Calculations on one Nb atom in Pd(100) (substitutional site, top surface layer) with rev-vdW-DF2 yield a Nb z-coordinate relative to the top atoms of the clean slab (positive towards vacuum) of -0.17 Å, an off-site relaxation distance of niobium of 0.17 Å, a r(Nb–nearest Pd) of 2.61 Å, a Bader charge of the niobium atom of 1.37 e and a maximum host-atom displacement of 0.16 Å. With rev-vdW-DF2, we obtain for Nb in place of one Si atom in the top plane of the Ni/Si-terminated NiSi(010) surface (axes b < a < c) a Nb z-coordinate relative to the top atoms of the clean slab (positive towards vacuum) of 0.20 Å, an off-site relaxation distance of niobium of 0.48 Å, a r(Nb–nearest Ni) of 2.42 Å, a r(Nb–nearest Si) of 2.78 Å, a Bader charge of the niobium atom of 0.98 e and a maximum host-atom displacement of 0.24 Å. With rev-vdW-DF2, we obtain for Nb-doped stepped Rh(211) (one dopant atom on the Rh site 4.5 Å below the surface) a Nb z-coordinate relative to the top atoms of the clean slab (positive towards vacuum) of -4.53 Å, an off-site relaxation distance of niobium of 0.02 Å, a r(Nb–nearest Rh) of 2.68 Å, a Bader charge of the niobium atom of 1.38 e and a maximum host-atom displacement of 0.06 Å.